PBEsol gives the (10-10) surface of Sn2PbS3 (tin lead sulfide) (P-3m1, no. 164) (d_slab = 10.8 Å) (remark: doubtful: it includes the strain energy of another functional's geometry) a surface energy of 0.51 J/m^2.